Calculated properties

CdZn4S2Se3 (space group R3m), +2.4% biaxial strain in the (0001) plane | PET-OMat-S (machine-learned potential) | strain energy per atom: 9.147 meV/atom | average of the two in-plane principal stresses (tension taken as positive): 2.530 GPa
CaCdHP (space group P6_3mc, hexagonal), (0001) plane strained biaxially by +2%, remaining dimensions unchanged | r2SCAN-L | electron effective mass: 0.52 m0
La2PdCdSb2O2 (space group P-4m2) | MACE-MPA-0 (machine-learned potential) | K_0: 71 GPa
Hg5MgSe2Te4 (space group P3m1, trigonal) | HSEsol | computed electronic band gap: 0.00 eV
Ag2BeSe4V (space group I-4, tetragonal) | DFT (PBEsol) | density of states within about 0.2 eV of the Fermi energy: 0.327 states/eV per atom | spin polarisation in the vicinity of the Fermi level: 100 % | maximum local spin moment: 1.119 μ_B
Ca2S2Se2Zr (space group I4/mmm, tetragonal), at 1 GPa | DFT (r2SCAN) | volume change: -1.571 %
InS (indium monosulfide) (space group P6_3/mmc, hexagonal) | PBEsol+D3(BJ) | orientationally averaged effective hole mass (harmonic average): 0.317 m0
Al6RhRuW4 (space group P-3m1, trigonal) | PET-OMat-S (machine-learned potential) | isotropic shear modulus μ (Hill approximation): 114.6 GPa | aggregate Young's modulus Y (VRH): 285.9 GPa | elastic constant C11: 329.6 GPa | elastic constant C12: 79.47 GPa | elastic constant C13: 129.8 GPa | elastic constant C33: 371.8 GPa
Cr2NbO8V (space group Pmmm, orthorhombic), lattice fixed to that of Ti2NbVO8 | DFT (PBEsol) | net spin moment: 0.50 μB per atom
Ni2Zr (space group Fd-3m, cubic) | MS2 | density of states within about 0.2 eV of the Fermi energy: 0.957 states/eV per atom
CrF6Tl (space group R-3, rhombohedral), (0001) plane strained biaxially by +1.5%, remaining dimensions unchanged | SevenNet-0 (machine-learned potential) | strain energy per atom: 0.555 meV/atom | average of the two in-plane principal stresses (tension taken as positive): 0.371 GPa
Cu3LaO4 (space group Pm-3n, cubic), at 4 GPa | WC | density of states within about 0.4 eV of the Fermi energy: 0.398 states/eV per atom
CrSCl (chromium sulfide chloride) (space group Pmmn, orthorhombic), (001)-plane biaxial strain: -0.5% | hybrid DFT (HSE06) (remark: doubtful) | computed electronic band gap: 1.72 eV
H3Se2 (space group P1, triclinic) | HSE06+D3 | electron effective mass: 0.59 m0
In2O5Pb3Se (space group P4/mmm, tetragonal) | SevenNet-0 (machine-learned potential) | lowest optical-branch frequency at the BZ center (negative for an imaginary mode): -155.6 cm-1
Fe2MnNi4Pt (space group P4/mmm, tetragonal) | DFT (LDA) | density of states within about 0.2 eV of the Fermi energy: 1.313 states/eV per atom | spin polarisation in the vicinity of the Fermi level: 2.97 % | isotropic shear modulus μ (Hill approximation): 106.6 GPa | aggregate Young's modulus Y (VRH): 274.2 GPa | elastic constant C11: 285.7 GPa | elastic constant C12: 177.9 GPa